DFT results

crystal & space group & functional & result \\
\hline
ordered Al$_{0.25}$In$_{0.75}$P$_{0.5}$Sb$_{0.5}$ & Fmm2 & GGA-PBEsol & mean distance from Al to its 4 nearest neighbours 2.523 Å \\
ordered Al$_{0.5}$Ga$_{0.5}$N & Cm & GGA-PBEsol & mean distance from Al to its 4 nearest neighbours 1.899 Å \\
Al$_{2}$GaPAs$_{2}$ & P1 & GGA-PBEsol & mean distance from Al to its 4 nearest neighbours 2.427 Å \\
ordered PbAl$_{0.5}$Ga$_{1.5}$O$_{4}$ & P1 & GGA-PBEsol & mean distance from Al to its 4 nearest neighbours 1.771 Å \\
EuPtAl$_{2}$Ga & Fmm2 & GGA-PBEsol & mean distance from Al to its 4 nearest neighbours 2.569 Å \\
ScAlN2 & Cm & GGA-PBE & mean distance from Al to its 4 nearest neighbours 1.916 Å; mean distance from Sc to its 4 nearest neighbours 2.117 Å \\
ordered Ga$_{0.5}$Al$_{0.5}$As$_{0.25}$Sb$_{0.75}$ & Cm & GGA-PBEsol & mean distance from Al to its 4 nearest neighbours 2.598 Å \\
InGaAl2O6 & Cm & GGA-PBE & mean distance from Al to its 4 nearest neighbours 1.796 Å \\